{"formula": "perovskite SrHfO3 supercell of 8 formula units with 1 Hf replaced by Al and another 1 by Nb", "case": "lowest-energy configuration found, relaxed to zero stress, space group P-1", "xc": "r2SCAN+rVV10", "remark": "not checked against measurements", "effective coordination number (ECN) of hafnium": 6, "maximum displacement of hafnium atoms from their ideal sites [Å]": 0.00, "mean distance between niobium and its coordinating neighbours [Å]": 1.991, "shortest Nb–X bond (X = any bonded atom) [Å]": 1.988, "effective coordination number (ECN) of niobium": 6, "maximum displacement of niobium atoms from their ideal sites [Å]": 0.00}
{"formula": "NH2/NH-terminated β-Si3N4(0001) (6.0 NH2 nm⁻², 6.0 NH nm⁻²)", "case": "reaction N-H* + HfCp(NMe2)3 → N-Hf(C5H5)(NMe2)2* + HNMe2 (first ligand exchange), slab model with a 1.50 nm² lateral cell", "xc": "r2SCAN+rVV10", "remark": "not checked against measurements; includes a rearrangement after desorption", "E_des of the gaseous product [eV]": -0.43}